Simulation summary

Co (space group Fm-3m)
functional: PBEsol
lattice parameter a: 3.465 Å
crystallographic density Dx: 9.407 g/cm3
mean nearest-neighbor separation: 2.450 Å
experiment: a = 3.54 Å (γ, fcc, high-temperature phase), density 8.8 g/cm³ (fcc, 298 K)

Ag3Sn (space group P-6m2), at 5 GPa
functional: LDA
lattice parameter a: 2.959 Å
cell length c: 9.132 Å
crystallographic density Dx: 10.61 g/cm3
mean nearest-neighbor separation: 2.812 Å
minimum distance from Sn to its nearest neighbors: 2.931 Å
maximum distance from Sn to its first-shell neighbors: 2.959 Å
experiment: Ag3Sn (Cu3Ti type (oP8), Pmmn) at ambient pressure: density 9.93 g/cm³

TaVMoO8 (space group Cm), +1% uniaxial strain along [001]
functional: r2SCAN
lattice parameter a: 19.81 Å
lattice constant b: 3.731 Å
cell length c: 3.997 Å
crystallographic density Dx: 5.125 g/cm3
mean nearest-neighbor separation: 1.777 Å
minimum distance from V to its nearest neighbors: 1.587 Å

SnSiO4 (space group Imm2), at 7.5 GPa
functional: r2SCAN
lattice parameter a: 5.763 Å
lattice constant b: 7.856 Å
cell length c: 8.936 Å
crystallographic density Dx: 3.461 g/cm3
mean nearest-neighbor separation: 1.672 Å
mean distance d_avg of the 4 nearest atoms from the Sn site: 1.913 Å

CdZn2S2Se (space group I-4m2)
functional: PBEsol
lattice parameter a: 3.951 Å
cell length c: 16.95 Å
crystallographic density Dx: 4.849 g/cm3
mean nearest-neighbor separation: 2.387 Å
minimum distance from Zn to its nearest neighbors: 2.344 Å
maximum distance from Zn to its first-shell neighbors: 2.434 Å

zinc pyroarsenate (space group C2/m), +1% biaxial strain in the (100) plane
functional: PBE
lattice parameter a: 6.706 Å
lattice constant b: 8.698 Å
cell length c: 4.924 Å
crystallographic density Dx: 4.697 g/cm3
mean nearest-neighbor separation: 1.780 Å
minimum distance from O to its nearest neighbors: 1.713 Å

TiBi2AlO6 (space group R-3), +1.2% biaxial strain in the (0001) plane
functional: PBEsol
lattice parameter a: 5.607 Å
cell length c: 12.78 Å
crystallographic density Dx: 8.430 g/cm3
mean nearest-neighbor separation: 2.039 Å
minimum distance from Ti to its nearest neighbors: 2.024 Å
maximum distance from Ti to its first-shell neighbors: 2.024 Å

BaCo2CN (space group Fmmm), +1.5% biaxial strain in the (001) plane
functional: PBEsol
lattice parameter a: 8.672 Å
lattice constant b: 8.723 Å
cell length c: 8.934 Å
crystallographic density Dx: 5.527 g/cm3
mean nearest-neighbor separation: 2.073 Å
minimum distance from Ba to its nearest neighbors: 3.205 Å

PdAu (space group R-3m), +2.4% uniaxial strain along [1-100]
functional: PBE
lattice parameter a: 2.926 Å
cell length c: 13.88 Å
crystallographic density Dx: 14.95 g/cm3
mean nearest-neighbor separation: 2.851 Å
minimum distance from Pd to its nearest neighbors: 2.851 Å
maximum distance from Pd to its first-shell neighbors: 2.926 Å

Si3Ge2C3 (space group Cmm2), -1.5% biaxial strain in the (001) plane
functional: PBE
lattice parameter a: 6.593 Å
lattice constant b: 6.701 Å
cell length c: 4.819 Å
crystallographic density Dx: 4.142 g/cm3
mean nearest-neighbor separation: 2.007 Å
minimum distance from C to its nearest neighbors: 1.948 Å

Na3PAs2Br2 (space group Fmm2)
functional: PBEsol
lattice parameter a: 8.206 Å
lattice constant b: 12.73 Å
cell length c: 8.706 Å
crystallographic density Dx: 2.992 g/cm3
mean nearest-neighbor separation: 2.631 Å

SnWO5 (space group Cm), -0.75% biaxial strain in the (001) plane
functional: r2SCAN
lattice parameter a: 12.43 Å
lattice constant b: 7.106 Å

AuInSTe (space group R3m)
functional: PBE
lattice parameter a: 4.333 Å
cell length c: 21.88 Å
crystallographic density Dx: 6.602 g/cm3
mean nearest-neighbor separation: 2.574 Å
minimum distance from Te to its nearest neighbors: 2.862 Å
maximum distance from Te to its first-shell neighbors: 2.862 Å

NaCoVF6 (space group P321)
functional: PBE+U
lattice parameter a: 9.187 Å
cell length c: 4.571 Å

hexagonal close-packed nickel, at 4.5 GPa
functional: PBEsol
lattice parameter a: 2.431 Å
cell length c: 3.988 Å
crystallographic density Dx: 9.547 g/cm3
mean nearest-neighbor separation: 2.431 Å
minimum nearest-neighbour distance for Ni: 2.431 Å
experiment: Ni (α) at ambient pressure: density 8.9 g/cm³ (293 K); Ni (α, hcp, P63/mmc) at ambient pressure: a = 2.5, c = 4.09 Å

Li2TaNbO6 (space group R3), +1.6% biaxial strain in the (0001) plane
functional: PBEsol
lattice parameter a: 5.209 Å
cell length c: 13.65 Å
crystallographic density Dx: 5.961 g/cm3
mean nearest-neighbor separation: 1.939 Å
minimum distance from Li to its nearest neighbors: 2.083 Å
maximum distance from Li to its first-shell neighbors: 2.290 Å

WPtSe4 (space group P2/m), at 1 GPa
functional: rVV10
lattice parameter a: 5.554 Å
lattice constant b: 3.598 Å
cell length c: 6.635 Å
crystallographic density Dx: 8.704 g/cm3
mean nearest-neighbor separation: 2.567 Å
minimum distance from Se to its nearest neighbors: 2.554 Å

titanium arsenide (space group P6_3/mmc)
functional: PBE
lattice parameter a: 3.651 Å
cell length c: 12.10 Å
crystallographic density Dx: 5.841 g/cm3
mean nearest-neighbor separation: 2.568 Å
minimum nearest-neighbour distance for Ti: 2.541 Å
experiment: a = 3.64, c = 12.05 Å (B_i)

alpha-cristobalite SiO2 (space group P41212), -0.5% uniaxial strain along [001]
functional: PBE
lattice parameter a: 5.091 Å
cell length c: 7.075 Å
crystallographic density Dx: 2.176 g/cm3
mean nearest-neighbor separation: 1.625 Å
minimum distance from O to its nearest neighbors: 1.625 Å
maximum distance from O to its first-shell neighbors: 1.625 Å
experiment: unstrained SiO2 (cristobalite, P41212): density 2.26 g/cm³ (X-ray density, phase in fly ash sintered at 1200 C, X-ray diffraction); unstrained SiO2 (α-cristobalite, P41212): a = 4.957, c = 6.89 Å

ZrTiSn2 (space group Pmn2_1), -0.75% biaxial strain in the (010) plane
functional: r2SCAN
lattice parameter a: 4.206 Å
lattice constant b: 7.340 Å
cell length c: 5.570 Å
crystallographic density Dx: 7.271 g/cm3
mean nearest-neighbor separation: 2.813 Å
minimum distance from Zr to its nearest neighbors: 2.871 Å

ZrPtAs2Cl2 (space group P2/m)
functional: PBE
lattice parameter a: 6.205 Å
lattice constant b: 3.953 Å
cell length c: 6.319 Å
crystallographic density Dx: 6.144 g/cm3
mean nearest-neighbor separation: 2.510 Å
conventional unit-cell parameter β: 117.8 deg

Sr2ZrNbO6 (space group P4/mmm), at 6 GPa
functional: PBE
lattice parameter a: 4.070 Å
cell length c: 8.146 Å
crystallographic density Dx: 5.604 g/cm3
mean nearest-neighbor separation: 2.189 Å
minimum distance from Sr to its nearest neighbors: 2.865 Å
maximum distance from Sr to its first-shell neighbors: 2.893 Å

Pb5SSe4 (space group I4/mmm), -1.5% biaxial strain in the (110) plane
functional: PBEsol
lattice parameter a: 4.263 Å
cell length c: 29.86 Å
crystallographic density Dx: 8.471 g/cm3
mean nearest-neighbor separation: 2.962 Å
minimum distance from Pb to its nearest neighbors: 2.913 Å
maximum distance from Pb to its first-shell neighbors: 3.042 Å

InBN2 (space group R3), at 5 GPa
functional: r²SCAN+D3(BJ)
lattice parameter a: 5.078 Å
cell length c: 18.64 Å
crystallographic density Dx: 5.514 g/cm3
mean nearest-neighbor separation: 1.621 Å
minimum distance from N to its nearest neighbors: 1.408 Å
maximum distance from N to its first-shell neighbors: 1.539 Å